First-principles data

Mg6In12Sn in R-3m by r2SCAN -> DOS(EF) 0.45 per eV per atom
Ba20Ga5Rh7O44 in Pm by r2SCAN -> DOS(EF) 0.16 per eV per atom
CaSc4Rh5 in P4/mmm by r2SCAN -> DOS(EF) 0.28 per eV per atom
ZrPtZn in Cmcm by r2SCAN -> DOS(EF) 0.53 per eV per atom
Ba2ThIrO6 in Fm-3m by r2SCAN -> DOS(EF) 0.41 per eV per atom
ZrAu2Zn8 in Immm by r2SCAN -> DOS(EF) 0.26 per eV per atom
RhPdZn6 in P4/mmm by r2SCAN -> DOS(EF) 0.35 per eV per atom
La2MgRh5B2 in P4/mbm by r2SCAN -> DOS(EF) 0.34 per eV per atom
ScCoNi2Ga4 in R-3m by r2SCAN -> DOS(EF) 0.37 per eV per atom
Hg2USe2 in C2/m by r²SCAN+rVV10 -> DOS(EF) 0.41 per eV per atom
CaNi4B in P6/mmm by r2SCAN -> DOS(EF) 0.52 per eV per atom
Ni2Ir in I4/mmm by r2SCAN -> DOS(EF) 1.01 per eV per atom
Mg4RhPd2Au in R-3m by r2SCAN -> DOS(EF) 0.42 per eV per atom
Tm6Ni2Ga in Immm by r2SCAN -> DOS(EF) 0.74 per eV per atom
Ca3Sc2HfAs6 in C2/m by r2SCAN -> DOS(EF) 0.35 per eV per atom
LaMn2AsN2 in P21/m by r2SCAN -> DOS(EF) 0.19 per eV per atom
Ti3Ni2Rh in P2/m by r2SCAN -> DOS(EF) 0.85 per eV per atom
CrZn2Al8 in C2/m by r2SCAN -> DOS(EF) 0.35 per eV per atom
Ti4V3 in P21/m by r2SCAN -> DOS(EF) 0.87 per eV per atom
TaNbWMn in F-43m by r2SCAN -> DOS(EF) 0.42 per eV per atom
MoFeP in P-62m by r2SCAN -> DOS(EF) 0.73 per eV per atom
Mg2Cu3In3 in P63/mcm by r2SCAN -> DOS(EF) 0.28 per eV per atom
LaPdAgIn in R3m by r2SCAN -> DOS(EF) 0.93 per eV per atom
SmScGe in I4/mmm by r2SCAN -> DOS(EF) 0.51 per eV per atom
Ta5Cr in C2/m by r2SCAN -> DOS(EF) 1.10 per eV per atom
Sc4FeCo in P4/mmm by r2SCAN -> DOS(EF) 0.67 per eV per atom
NbNi5Cu2 in I4/mmm by r2SCAN -> DOS(EF) 0.43 per eV per atom
MgZrPd2Ga2 in P-3m1 by r2SCAN -> DOS(EF) 0.53 per eV per atom
Ti10Nb4Ga in C2/m by r2SCAN -> DOS(EF) 1.20 per eV per atom
NaLi5Sn4 in R3m by r2SCAN -> DOS(EF) 0.23 per eV per atom
Ca5Ga2As in I4/mcm by r2SCAN -> DOS(EF) 0.48 per eV per atom
Mg6IrPt5 in P2/m by r2SCAN -> DOS(EF) 0.23 per eV per atom